Simulation summary

With r2SCAN meta-GGA, we obtain for InAl4AsSb4 (R3m) an a-axis lattice constant of 4.351 angstrom and a lattice parameter c of 53.40 angstrom.

With HSE12s, we obtain for substitutional Zr on the Ti site (Zr_{Ti}) (site 2 of 2) in orthorhombic Ti3NbGe8 (C222) (site fraction 1/6) a density of electronic states g(E) within roughly 0.4 eV on either side of the Fermi level of 0.256 states/eV per atom.

With r2SCAN meta-GGA, we obtain for substitutional In on the Ge site (In_{Ge}) in tetragonal Co2AlGe (P4/mmm) (site fraction 1/8) (remark: doubtful: the cells may be in different spin or electronic states, so their differences needn't come from the stated change) a density of electronic states g(E) within roughly 0.4 eV on either side of the Fermi level of 0.308 states/eV per atom.

With BEEF-vdW, we obtain for tetragonal Sr4PbSe5 (I4/m) an orientationally averaged effective hole mass (harmonic average) of 0.404 m0.

With DFT (PBEsol), we obtain for W substituting for Nb in Nb3Rh (Pm-3n) (8.33% W) a density of electronic states g(E) within roughly 0.4 eV on either side of the Fermi level of 0.935 states/eV per atom.

With r2SCAN+D3(BJ), we obtain for triclinic ordered InSe0.5S0.5 (P1) a mixing enthalpy with respect to C2/m InSe and C2/m InS of 5.766 meV atom⁻¹.

With r2SCAN meta-GGA, we obtain for neutral antisite La on the Mg sublattice (La_{Mg}) in cubic MgLa7 (Fm-3m) (supercell size: 32 atoms) an average nearest-neighbor outward relaxation at the defect site of 0.075 angstrom and a maximum change in position of a host atom of 0.075 angstrom.

Calculations on a (110) slab of tetragonal ordered Mg0.8Zn0.2Rh (P4/mmm) (6.5 Å thick) with rev-vdW-DF2 yield a work function of 4.71 eV.

Calculations on Ca substituting for Mg in MgLa4Zn (P4/mmm) (1 in 4) with HSE06 hybrid DFT yield a ΔE_sub of 0.77 eV.

Calculations on substitutional Au on the Cu site (Au_{Cu}) (site 1 of 8) in trigonal RuCu8Al3 (P3m1) (doped with 3.12% gold) with HSE06 hybrid DFT yield a density of electronic states g(E) within roughly 0.4 eV on either side of the Fermi level of 0.275 states/eV per atom.

Calculations on a neutral interstitial H atom (H_{i}) in tetragonal Ti2NiAl (P4/mmm) (supercell size: 32 atoms) with r2SCAN+rVV10 yield a density of electronic states g(E) within roughly 0.4 eV on either side of the Fermi level of 0.964 states/eV per atom.

Calculations on trigonal VTaNbC3 (P3m1) with r2SCAN meta-GGA yield an enthalpy of formation of -0.64 eV per atom.

With DFT (PBEsol), we obtain for substitutional Sn on the Al site (Sn_{Al}) (site 2 of 2) in rhombohedral InAlO3 (R3) (site fraction 1/8) a calculated widest gap in the density of states around EF of 2.203 eV and a calculated ε(lowest unoccupied) − ε(highest occupied) of 0.000 eV.

Calculations on a (11-20) slab of trigonal TiNb3C2As2 (P3m1) (8.2 Å thick) with DFT (PBEsol) yield a density of electronic states g(E) within roughly 0.2 eV on either side of the Fermi level of 0.562 states/eV per atom.

With HSE12s, we obtain for substitutional Sr on the La site (Sr_{La}) (3-fold site) in orthorhombic La5Pt2Sn (Fmmm) (site fraction 1/20) a density of electronic states g(E) within roughly 0.4 eV on either side of the Fermi level of 0.808 states/eV per atom.

Calculations on Na substituting for Ag (site 2 of 2) in Ag3AsS4 (Pmn21) (1 in 12) with DFT (PBEsol) yield a ΔE_sub of -1.60 eV.

With DFT (PBEsol), we obtain for W substituting for Nb (next to 3 C and 3 N) in TaNb2CN2 (P-6m2) (1 in 16) a ΔE_sub of 1.35 eV.

Calculations on substitutional In on the Sc site (In_{Sc}) in hexagonal ScTe (scandium monotelluride) (P6_3/mmc) (site fraction 1/16) with HSE06 hybrid DFT yield a ΔE_sub of 2.11 eV.

Calculations on substitutional Si on the C site (Si_{C}) in tetragonal Ti2CO (I4_1/amd) (site fraction 1/8) with PET-OMAD-S (machine-learned potential) yield a ΔE_sub of 3.91 eV.

Calculations on a (010) slab of monoclinic MgCd5Te6 (Cm) (13.7 Å thick) with vdW-DF2 (remark: doubtful: it includes the strain energy of another functional's geometry) yield a surface energy σ of 0.27 J m-2.

With r2SCAN+rVV10, we obtain for a neutral Os vacancy in OsClBr3 (Cc) (30-atom cell, from the pure elements) a ΔEf of 1.19 eV.

With DFT (PBEsol), we obtain for the (110) surface of MgHgSe2 (I-42d) (10.6 Å film) a calculated minimum vertical band gap of 1.373 eV.

With EV93, we obtain for triclinic Na2B2Se7 (P-1) a calculated widest gap in the density of states around EF of 1.851 eV and a calculated ε(lowest unoccupied) − ε(highest occupied) of 1.851 eV.

Calculations on the (10-10) surface of LaIr2PdAl4 (R-3m) (6.1 Å film) with HISS yield a calculated band gap Eg of 0.00 eV.